First-principles data

InAl3AsSb3 in Amm2, neutral As-on-In antisite, 32-atom cell by r2SCAN => mean outward displacement of first-shell atoms from the defect site -0.008 angstrom, largest displacement of a host atom 0.059 angstrom
Ba5Ga5Sn in P-6m2, no. 187, Si-on-Ga substitution (SiGa) (3-fold site), 1-in-20 replacement by rev-vdW-DF2 (remark: doubtful: it includes the strain energy of another functional's geometry) => energy of substitution 0.4 eV